Calculated properties

crystal; symmetry; system; method; remark; result
reaction of H3O⁺(aq) with the SiCN model cluster SiF3-NHSi(CH3)3 that hydrolyzes the Si–N bond; -; 1 M etchant, 3 more waters treated explicitly, associative channel, distinct from the lowest-lying path found; LC-ωPBE-D3(BJ)/SMD//B3LYP-D4; "this method missed its lab check; probably too high, as the hydronium must stay beside the bond; ωB97M-V's Si-N barriers are far below those from measured etch rates"; ΔG‡ at 25 °C (maximum rise in G from the reactants or any prior minimum) 60.3 kJ/mol
zirconium disilicide; Cmcm; free-standing 0.93 nm diameter [100] nanowire, Zr5Si10 per period, 15 atoms in total; RPBE on rescaled r2SCAN geometries; "not checked against measurements; partly reconstructed from the ideal cut"; "formation energy per atom relative to the parent bulk crystal at 0 K 0.714 eV per atom; effective surface energy γ_eff at 0 K (excess energy per nominal area) 1.57 J m-2"
ZB indium phosphide; -; S_P-N_P complex, defect charge +1, Cs point symmetry; PBEsol at r2SCAN's lattice; -; average distance between the defect N and its 4 neighbouring In atoms in a supercell of 64 lattice sites sampled at a single k-point 2.255 Å
hydroxylated monoclinic HfO2(-111), with 2.3 terminal OH and 2.3 bridging OH per nm²; -; those unreacted O-H bonds that were held in place (4 per cell) around the step O-H* + GaEt3 → O-GaEt2* + C2H6, 1.3 nm² cell; finite-field PBEsol; "not checked against measurements; each bond is taken as a local mode"; total integrated IR intensity of their stretching bands before the step (out-of-plane polarization) 104 km/mol
HZO; Pc; Ti_Hf-C_O complex, polar orthorhombic phase, Hf and Zr in alternate (001) planes, charge +1, spin 1/2, on the O site with 2 Hf and 1 Zr at a mean 2.11 Å, about C1 symmetry, nucleus: O with 1 Ti at 1.96 Å, 2 Zr at 2.14 to 2.28 Å and 1 Hf at 2.26 Å, 2.65 Å from the atom with the most spin; r2SCAN on HSE06 geometries; this charge is never the stable one; "eQV_zz/h at the ¹⁷O nucleus -0.94 MHz; spin-up minus spin-down electron count in the atom's Voronoi cell 0.025 electrons"
polar orthorhombic (Pca21) Hf0.5Zr0.5O2 with S on 1.56% of the anion sites; -; stress-free, one quasi-random Hf16Zr16O63S cell; r2SCAN+rVV10; -; "effective number of nearest neighbors of Hf 6.7; average bond distance of Hf to its bonded neighbors 2.136 Å; effective number of nearest neighbors of Zr 6.7; average bond distance of Zr to its bonded neighbors 2.152 Å; effective number of nearest neighbors of O 3.4; average bond distance of O to its bonded neighbors 2.141 Å"
bare Rh(111); -; band of the Mo-O stretch of O bonded to Mo (one mode per cell) at the reacting site after the step MoO2Cl* → MoO2* + Cl* (earlier: MoO2Cl2 dissociates at its bond to Cl), 1.0 nm² cell; r2SCAN+rVV10; "such values missed their lab check in r2SCAN+rVV10; the product may have lower forms"; wave number (harmonic) 972 cm⁻¹
the aqueous reaction Si(CH3)2(OSiH3)(CH2CH3) + H2O → Si(OH)(CH3)2(CH2CH3) + SiH3(OH); -; undissociated molecules at 1 mol/L in pure water, no explicit solvent; LC-ωPBE-D3(BJ)/SMD//B3LYP-D4; checked against only a few measurements; reaction free energy at 25 °C 10.9 kJ/mol
amorphous In-Zn-O with In:Zn = 1:5; -; Zn atom (bonded to 4 O at 1.93 to 2.10 Å), undefected host, quenched structure no. 6; LAK on r2SCAN geometries; "such values missed their lab check; a learned potential made the glass"; ⁶⁷Zn quadrupolar coupling constant C_Q -23.8 MHz
monoclinic zirconium dioxide; -; Rh_Zr center, charge +2, spin 3/2, about C1 symmetry, nucleus: O with 3 Zr at 2.06 to 2.14 Å, 5.25 Å from the atom with the most spin; HSE06; "a lower, rearranged state exists; the sign means little, as η is near 1"; "eQV_zz/h at the ¹⁷O nucleus -0.47 MHz; η 0.94"
low-density a-InGaZnO4 (ρ = 5.24 g/cm³); -; "Ga atom (bonded to 4 O; 3.41 Å from the defect) at interstitial H (charge +1; as a hydroxyl; nearest metals Zn at 2.5 Å, In at 2.7 Å, Zn at 3.0 Å, Zn at 3.1 Å and Ga at 3.4 Å)"; r2SCAN; "not checked against measurements; a learned potential made the glass; includes a lasting rearrangement of the glass; without the cell's charged background, about 0.2 eV higher per unit of positive charge; with the core hole its sign may differ"; "ΔEB(Ga 1s, initial state) with respect to the pristine-film Ga average -0.16 eV; Ga 1s BE shift (initial state only, same atom, defective minus pristine) -0.22 eV"
hydroxylated α-Al2O3(0001), with 15.3 bridging OH per nm²; -; "reaction O-H* + O-B(OH)2* → (O)2B(OH)* + H2O (condensation; following O-H* + BCl3 → O-BCl2* + HCl and then O-BCl2* + H2O → O-BCl(OH)* + HCl and then O-BCl(OH)* + H2O → O-B(OH)2* + HCl; the grafted B is bonded to one O of the surface), 1.37 nm² cell"; rev-vdW-DF2//r2SCAN+rVV10; not checked against measurements; "Ea 1.64 eV; transition-state energy relative to the adsorbed products 0.37 eV"
substitutional Rh at the Si site 0.3 Å below the Ni/Si-terminated NiSi(111) surface; -; rhodium atom shifts off its nominal site on relaxing, crystal axes b < a < c; BEEF-vdW on rescaled rev-vdW-DF2 geometries; "the same calculation in rev-vdW-DF2 missed its lab check on pure metals; a host atom moved far off its site"; "Rh_Si defect formation energy with chemical potentials from solid Rh and solid Si 0.48 eV; energy change on moving the impurity to this site from an equivalent site 4.9 Å below the surface -0.95 eV"
Hf–O bond-breaking reaction of the HfO2 model cluster Hf(OH)3-OHf(OH)3 with HO2⁻ (O–O bond retained) in water; -; extra explicit waters: 3, etchant: 1 M, path: new group binds to the metal first; ωB97M-V/SMD//B3LYP-D4; "this method missed its lab check; the metal has fewer neighbors than in many solids, so may react far more easily than its film; the metal may hold too few waters; ωB97M-V's barriers on metals are below measured ones; forms with a further bridge, which can be much lower, were left out"; "ΔG‡ at 25 °C (maximum rise in G from the reactants or any prior minimum) 47.3 kJ/mol; per-bond log10 TST rate (rate in s⁻¹) for 1 M etchant at T = 25 °C 4.5"
bare Ta(110); -; "surface Ta atom (bonded to 10 Ta, and to Zn of the adsorbate; level with the adsorbate-free surface's top heavy atom; one of 3 alike) beside reacted ZnEt2 (split into C2H5Zn (on Ta) and C2H5 (on Ta)), coverage 0.81 per nm²"; PBEsol ΔSCF on r2SCAN+rVV10 geometries; "its lab check passed, but had no case like this; other products may be lower"; "Ta 4f7/2 BE (vs. EF, one-point calibration to experiment) 21.87 eV; Ta 4f7/2 binding energy shift relative to the substrate peak 0.30 eV"
aqueous conversion of [SnCl2(H2O)] (trigonal pyramidal, singlet) to [SnCl2(H2O)2] (seesaw, singlet); -; mass-balanced with liquid-phase water; ωB97M-V/SMD//B3LYP-D4 with 12 explicit outer waters and a learned potential's vibrations; "not checked against measurements; unsure by about 10 kJ/mol"; ΔG° at 25 °C 15.0 kJ/mol
the reaction Ru(PF3)5* → Ru(PF3)4* + PF3* on Ru(0001) precovered with 5.7 NH per nm²; -; 1.59 nm² cell; harmonic transition-state theory on rev-vdW-DF2; "this method missed its lab check on clean surfaces' barriers; only an estimate, as no saddle converged; may be too fast, as any rise to the separated fragments isn't counted"; "log₁₀ of the forward rate constant kf (s⁻¹) at 200 °C 3.2; log₁₀ of the forward rate constant kf (s⁻¹) at 300 °C 5.1; log₁₀ of the forward rate constant kf (s⁻¹) at 400 °C 6.4; log10 γ (reaction probability per gas-phase collision with the surface, no blocking by the layer, 300 °C) -8.1"
gas-phase dissociative ionization e⁻ + WCl5(OSiMe3) → WCl4(OSiMe3) + Cl⁺ + 2 e⁻; -; -; r2SCAN-D4//ωB97X-D3(BJ); not checked against measurements; thermochemical onset at 0 K 15.60 eV
substitutional vanadium on an tungsten site in a-Ta40W35Si25; -; arithmetic mean over sites; r2SCAN; "not checked against measurements; a learned potential made the glass; the electronic state varies in some hops; only 2 sites gave a value; sites were chosen for an easy hop of the host's atom"; "jump barrier into an adjacent tungsten vacancy 1.30 eV; excess activation energy of vacancy-mediated hopping over W's own (hop barrier difference less vacancy binding) -0.29 eV"
4H-silicon carbide; P63mc; Mg_Si-As_Si complex, 4H phase, q = -1, Si lattice site with 4 Si–C distances of 1.88–1.89 Å; r2SCAN; -; "net Bader charge of one carbon atom located 1.2 Å from the centre of the defect -2.22 e; average Bader charge of 2 C atoms 2.5 Å from the defect center -2.26 e; average Bader charge of 2 C atoms 2.6 Å from the defect center -2.75 e; average Bader charge of 2 Si atoms 2.7 Å from the defect center 2.75 e; net Bader charge of one carbon atom located 3.3 Å from the centre of the defect -2.29 e; net Bader charge of one silicon atom located 3.4 Å from the centre of the defect 2.74 e"
δ-Ni2Si(100), Ni termination, with Cl in a subsurface interstitial site; -; axes b < a < c, 1.9 Cl atoms/nm², most stable site 2.15 to 4.3 Å deep; RPBE on rescaled rev-vdW-DF2 geometries; "the same calculation in rev-vdW-DF2 missed its lab check on pure metals; the clean slab may be magnetic; a whole plane shifted sideways, so it may depend on the slab's size; metastable, as a structure with a displaced host atom lies over 1 eV lower"; ΔE_abs = E(host + Cl) + ½ E(H2, gas) − E(host) − E(HCl, gas) 6.54 eV
ligand redistribution CrO2Cl2(g) + SiH2Cl2(g) → CrH(O)2Cl(g) + SiHCl3(g); -; -; PBE0-D3(BJ)//ωB97X-D3(BJ); "not checked against measurements; a species has a lower, rearranged form"; reaction enthalpy ΔHr (298 K) -3.0 kJ/mol
amorphous Si2N2O with NH2, OH and NH at 1.7, 3.4 and 3.4 per nm² respectively; -; recoil ejection of O from the surface, outward normal impulse on the oxygen atom, bound to the surface via 2 silicon neighbors and recessed 2.79 Å from the highest atom, recoil energy 17.06 eV, one trajectory in a 1.18 nm² cell at 0 K; r2SCAN molecular dynamics; a learned potential made the glass; "O kinetic energy perpendicular to the surface at 3.79 fs 16.02 eV; O kinetic energy perpendicular to the surface at 7.83 fs 12.73 eV; O kinetic energy perpendicular to the surface at 11.72 fs 8.38 eV; O kinetic energy perpendicular to the surface at 17.81 fs 4.30 eV; O kinetic energy perpendicular to the surface at 25.45 fs 3.34 eV; O kinetic energy perpendicular to the surface at 33.88 fs 2.73 eV"
alpha-cristobalite SiO2 (101) surface, single silanol coverage 4.9 /nm²; -; "reaction O-TaCl4* + AlEt3 → O-TaEtCl3* + AlEt2Cl (ligand swap with a co-reactant; following O-H* + TaCl5 → O-TaCl4* + HCl; the grafted Ta is bonded to one O and one OH of the surface), A = 1.63 nm² per surface cell"; r2SCAN+rVV10; not checked against measurements; "reactant adsorption energy (negative if bound) -1.34 eV; net reaction energy including product desorption, from separated reactants to separated products -0.30 eV; reaction energy ΔE, separated reactants → separated products, at the most favorable site found -0.52 eV; reaction energy ΔE, separated reactants → adsorbed products (before desorption) -1.76 eV; E_des of the gaseous product 1.46 eV"